Task: estimate the DFT (PBEsol) result for Sn2Ge2SeSTe2 [Pm, #6] ((2,2) superlattice) (remark: doubtful: the gap is so narrow that the bands may be inverted).
Answer: hole mass (harmonic mean over directions) 0.396 m_e